Computed values

We ran r²SCAN ΔSCF on r²SCAN+rVV10 geometries on a surface O atom (bonded to H and Hf, and to Hf of the adsorbate; level with the adsorbate-free surface's top heavy atom; one of 2 alike) beside reacted Hf(NMe2)4 (turned into C8H25HfN4 (with H from the slab, on Hf and O)) on amorphous HfO2 with 6.7 OH per nm² (coverage 0.84 per nm²) (remark: its lab check passed, but had no case like this; one small patch, and a learned potential made the glass; other products may be lower) and found that its O 1s binding energy (referenced to the vacuum level of the adsorbate-free surface, calibrated to one measured line) is 536.29 eV, its EB(O 1s) − EB(substrate O 1s) is 1.94 eV, its initial-state O 1s chemical shift referenced to the substrate signal is 0.95 eV and its final-state contribution to the O 1s core-level shift relative to the substrate peak is 0.99 eV.
We ran r²SCAN ΔSCF on r²SCAN+rVV10 geometries on a surface O atom (bonded to Si, and to Si of the adsorbate; 0.3 Å below the adsorbate-free surface's top heavy atom; one of 2 alike) beside the adsorbed product of the step O-H* + O-SiH2I* → (O)2SiH2* + HI (earlier: SiH2I2 binds at O-H and loses I as HI) on amorphous SiO₂ surface with OH at an areal density of 4.1 nm⁻² (coverage 0.69 per nm²) (remark: its lab check passed, but had no case like this; one small patch, and a learned potential made the glass; the surface is metastable, as it has a lower form; the product may have lower forms) and found that its O 1s binding energy (referenced to the vacuum level of the adsorbate-free surface, calibrated to one measured line) is 538.36 eV, its EB(O 1s) − EB(substrate O 1s) is 0.15 eV, its initial-state O 1s chemical shift referenced to the substrate signal is -0.05 eV and its final-state contribution to the O 1s core-level shift relative to the substrate peak is 0.20 eV.
We ran r²SCAN ΔSCF on r²SCAN+rVV10 geometries on a surface O atom (bonded to H and 2 Al, and to Al of the adsorbate; donating 2 H bonds to O; 0.2 Å above the adsorbate-free surface's top heavy atom) beside intact adsorbed AlMe2F on (0001)-oriented α-Al₂O₃ with its surface hydroxylated to 15.3 bridging OH per nm² (coverage 0.73 per nm²) (remark: its lab check passed, but had no case like this) and found that its O 1s binding energy (referenced to the vacuum level of the adsorbate-free surface, calibrated to one measured line) is 536.54 eV, its EB(O 1s) − EB(substrate O 1s) is 2.30 eV, its initial-state O 1s chemical shift referenced to the substrate signal is 1.77 eV and its final-state contribution to the O 1s core-level shift relative to the substrate peak is 0.53 eV.